Simulation summary

* ordered In₀.₆₂₅Ga₀.₃₇₅P₀.₅As₀.₅ [Cm, #8], under biaxial strain of +0.5% in the (010) plane: mTASK calculated lowest direct bandgap 1.238 eV
* Pd-Cu-Sn compound Pd₂CuSn [Pmmn, #59]: PET-OMat-S (machine-learned potential) volume 16 Å³ per atom
* Rh-Al-Sn compound Rh₂Al₂Sn [P-3m1, #164], with the lattice vectors of Rh₂In₂Sn: rev-vdW-DF2 average DOS within approximately ±0.2 eV of the Fermi level 0.510 states/eV per atom
* MgTaRu2 [Fm-3m]: MACE-MPA-0 (machine-learned potential) Voigt–Reuss–Hill shear modulus 101.7 GPa, polycrystalline Young's modulus (Hill) 263.6 GPa, elastic constant C11 388.6 GPa, elastic constant C12 128.9 GPa, elastic constant C44 86.29 GPa, ν (Hill average) 0.296